{"formula": "bond scission in adsorbed N2H4 to give 2 NH2* on Mo(110)", "xc": "rev-vdW-DF2", "stretched N–N distance of the dissociating bond in the transition state [Å]": 1.79, "ν‡ (magnitude of the imaginary frequency, fixed slab) [cm-1]": 548, "total net Bader charge of the adsorbed species in the TS geometry [e]": -0.21, "E_ZPE(TS) − E_ZPE(IS) [eV]": -0.10}